HSE06+D3(BJ) gives Pt3 S4 Te2 [C2/m, #12] a computed ε(lowest unoccupied) − ε(highest occupied) of 0.174 eV.